Within r2SCAN ΔSCF on r2SCAN+rVV10 geometries, a surface Hf atom (bonded to 6 O, and to O of the adsorbate; 1.4 Å below the adsorbate-free surface's top heavy atom; one of 2 alike) beside the adsorbed product of the step CCTBA → CO* + C11H10Co2O5* (CCTBA dissociates at its Co-C bond) on bare m-HfO$_{2}$(-111) surface (coverage 0.76 per nm²) (remark: its lab check passed, but had no case like this; its calibration, in a metal, may not carry over; the product may have lower forms; less sure for a transition metal in a compound) is found to have a Hf 4f7/2 binding energy (referenced to the vacuum level of the adsorbate-free surface, calibrated to one measured line) of 21.70 eV.